Computed values

HfSe3 (P21/m), uniaxial strain ∥ [010]: +1.5%, transverse dimensions constant by rVV10 → lowest Γ-point phonon frequency excluding acoustic modes (imaginary reported as negative) 40.60 1/cm
BaAgBi (P63/mmc) by PET-OMAD-S (machine-learned potential) → lowest Γ-point phonon frequency excluding acoustic modes (imaginary reported as negative) 28.52 1/cm
CoPt3 (C2/m), (001) biaxial strain, ε = +1.2% by r2SCAN meta-GGA → lowest Γ-point phonon frequency excluding acoustic modes (imaginary reported as negative) 83.68 1/cm
RhPt3Zn4 (P4/mmm) by r2SCAN meta-GGA → lowest Γ-point phonon frequency excluding acoustic modes (imaginary reported as negative) 71.35 1/cm
ReAlPb (I4mm) by GGA-PBEsol → lowest Γ-point phonon frequency excluding acoustic modes (imaginary reported as negative) 103.8 1/cm
CsAcF4 (P4/mmm), +2% uniaxial strain parallel to [001] by r2SCAN meta-GGA → lowest Γ-point phonon frequency excluding acoustic modes (imaginary reported as negative) 59.51 1/cm, mean electronic dielectric constant ε_∞ 2.254, zero-frequency electronic refractive index (directional average) 1.501, birefringence (n_e − n_o) -0.008
YFI2 (P63/mmc) by DFT-LDA → lowest Γ-point phonon frequency excluding acoustic modes (imaginary reported as negative) 16.98 1/cm
CaAuLi (Imm2) by GGA-PBEsol → lowest Γ-point phonon frequency excluding acoustic modes (imaginary reported as negative) 52.01 1/cm